DFT results

Within GGA-PBEsol, Cs2CaPbBr6 (Fm-3m) is found to have a formation energy from the elements of -1.75 eV atom⁻¹.
Sb2Se3 (P-3m1) was studied in r2SCAN+D3(BJ), where its formation energy from the elements equals -0.27 eV atom⁻¹. In experiments on Sb2Se3 (Pnma), the formation enthalpy is -0.265 eV/atom (298 K, high-temperature calorimetry).
YFeNi4 (F-43m) was studied in r2SCAN+rVV10 (remark: doubtful: it includes the strain energy of another functional's geometry), where its formation energy from the elements equals -0.17 eV atom⁻¹.
BeZn3Te4 (I-42m) was studied in rVV10 (remark: doubtful: it includes the strain energy of another functional's geometry), where its formation energy from the elements equals -0.37 eV atom⁻¹.
Within r²SCAN, Ge4SSe2Te (P4mm) is found to have a formation energy from the elements of -0.10 eV atom⁻¹.
Ti4CdAu (Pmmn) was studied in MACE-MPA-0 (machine-learned potential), where its formation energy from the elements equals -0.20 eV atom⁻¹.
In2AlSb3 (Cmcm) was studied in HSE (remark: doubtful: it includes the strain energy of another functional's geometry), where its formation energy from the elements equals 0.01 eV atom⁻¹.
CdZr3N (Cmcm) was studied in TM (remark: doubtful: it includes the strain energy of another functional's geometry), where its formation energy from the elements equals -0.89 eV atom⁻¹.